Calculated properties

Hf3Ru2Ni (space group #123) / GGA-PBEsol / E_form -0.62 eV atom⁻¹
SrCaIn2Al2TeSe7 (space group #1) / PET-MAD-S 1.6+D3(BJ) (machine-learned potential) / E_form -1.26 eV atom⁻¹
K3In2Br5 (space group #139) / PET-OMat-S (machine-learned potential) / E_form -1.44 eV atom⁻¹
Mg2AgGaSeS3 (space group #8) / HSE / E_form -1.07 eV atom⁻¹
MgPt4Zn2Ge (space group #123) / vdW-DF-cx (remark: doubtful: it includes the strain energy of another functional's geometry) / E_form -0.53 eV atom⁻¹
zirconium(IV) oxide (space group #60) / SCAN (remark: doubtful: it includes the strain energy of another functional's geometry) / E_form -3.81 eV atom⁻¹ [lab value: ZrO2 (phase not stated): formation enthalpy = -1090 kJ/mol (298 K)]
Ag4SiGeTe6 (space group #8) / WC (remark: doubtful: it includes the strain energy of another functional's geometry) / E_form 0.06 eV atom⁻¹
MnFe3Te4 (space group #215) / WC (remark: not the ground state) / E_form 0.20 eV atom⁻¹
Fr2RbNbTe4 (space group #121) / vdW-DF-cx (remark: doubtful: it includes the strain energy of another functional's geometry) / E_form -0.73 eV atom⁻¹
CsRb3Cd2Sn2 (space group #6) / r²SCAN+rVV10 (remark: doubtful: it includes the strain energy of another functional's geometry) / E_form -0.28 eV atom⁻¹
SrIn5 (space group #191) / BLYP (remark: doubtful: it includes the strain energy of another functional's geometry) / E_form -0.19 eV atom⁻¹
TiV5Pd3 (space group #42) / r²SCAN / E_form -0.10 eV atom⁻¹
BiIn2GaS6 (space group #11) / PET-OMat-S (machine-learned potential) / E_form -0.54 eV atom⁻¹
Cs3K2AuAs2 (space group #166) / PET-MAD-S 1.6 (machine-learned potential) / E_form -0.57 eV atom⁻¹
Ca2Ir2Ni (space group Immm) / LDA (remark: doubtful: it includes the strain energy of another functional's geometry) / E_form -0.33 eV atom⁻¹
Sc3BiSe6 (space group P21/m) / r²SCAN / E_form -1.52 eV atom⁻¹
SrNiIn (space group #62) / r²SCAN / E_form -0.26 eV atom⁻¹
ScAlGe (space group #63) / HSE (remark: doubtful: it includes the strain energy of another functional's geometry) / E_form -0.65 eV atom⁻¹
Au5Zn2Al2 (space group #12) / BLYP (remark: doubtful: it includes the strain energy of another functional's geometry) / E_form -0.23 eV atom⁻¹
Zr2SnTiTe8 (space group #12) / LDA (remark: doubtful: it includes the strain energy of another functional's geometry) / E_form -0.59 eV atom⁻¹
Y6Rh2Al5InGe4 (space group #38) / r²SCAN / E_form -0.95 eV atom⁻¹
Ta3CSe3 (space group R-3), sheet, 1 layer / rVV10 / E_form -0.57 eV atom⁻¹
SrCaAuO2Cl (space group #10) / SevenNet-l3i5 (machine-learned potential) / E_form -2.13 eV atom⁻¹
Mg2La3In (space group #123) / HSE (remark: doubtful: it includes the strain energy of another functional's geometry) / E_form -0.32 eV atom⁻¹
Zn3GaAlN4 (space group #9) / LDA (remark: doubtful: it includes the strain energy of another functional's geometry) / E_form -0.49 eV atom⁻¹
Mn2Rh3Si (space group #65) / MACE-MPA-0 (machine-learned potential) / E_form -0.48 eV atom⁻¹
HfGa2-type TiAl2 / WC (remark: doubtful: it includes the strain energy of another functional's geometry) / E_form -0.45 eV atom⁻¹
ScNaV2O7 (space group #5) / GGA-PBEsol / E_form -2.71 eV atom⁻¹
Ag6Cu (space group #71) / r²SCAN (remark: doubtful: a reported test of magnetic order or of stability may not show what is said of it) / E_form 0.05 eV atom⁻¹
Cu2In2TeS3 (space group #5) / r²SCAN / E_form -0.55 eV atom⁻¹
AgIn4 (space group #87) / PET-OMAD-S (machine-learned potential) / E_form 0.04 eV atom⁻¹
Au2C3SeS2 (space group #2) / r²SCAN (remark: doubtful: it includes the strain energy of another functional's geometry) / E_form 0.10 eV atom⁻¹